Calculations on Fe$_3$AlGe$_2$ (P6/mmm) (antiferromagnetic order between adjacent (0001) planes) with DFT-r2SCAN yield a near-Fermi-level density of states (DOS, window half-width ≈ 0.4 eV) of 0.390 states/eV per atom, a maximum site-projected spin moment of 2.201 μB and an energy relative to the ferromagnetically initialized state of -34.82 meV per Fe atom.

Calculations on V2Re2STe7 (P3m1) with r²SCAN+rVV10 yield a near-Fermi-level density of states (DOS, window half-width ≈ 0.4 eV) of 0.450 states/eV per atom, a near-E$_F$ spin polarization of 57.17 % and a maximum site-projected spin moment of 1.377 μB.

With vdW-DF3-opt1, we obtain for BaSrZn$_6$In (P$\bar{3}$m1) (P$\bar{3}$m1 ordering, 100% unlike pairs) a near-Fermi-level density of states (DOS, window half-width ≈ 0.4 eV) of 0.491 states/eV per atom.

With r²SCAN+SOC, we obtain for ScTi$_3$Bi$_2$P$_2$ (P$\bar{6}$m2) (P3m1 ordering, 28% unlike pairs) (remark: doubtful: a label or description may not fit the structure that was computed) a near-Fermi-level density of states (DOS, window half-width ≈ 0.4 eV) of 0.637 states/eV per atom and a relative energy taking the P3m1 atomic ordering with 24% unlike-species pairs as zero of 0.083 meV atom⁻¹.